First-principles data

compound, system, theory, remark, Bader charge on the reacting Ru atom in the transition state [e], Bader charge on the reacting Hf atom in the transition state [e], Bader charge on the reacting N atom in the transition state [e]
clean Ru(0001), "reaction Hf(NEtMe)4 → Hf(NEtMe)3* + NEtMe* (Hf(NEtMe)4 = tetrakis(ethylmethylamido)hafnium), 1.01 nm² periodic slab model", r2SCAN+rVV10, crowded by its periodic images, -0.12, 2.22, -1.13